C<sub>13</sub>H<sub>10</sub>FNO (P-1) by r2SCAN+rVV10 -> volume 9.1 Å³/atom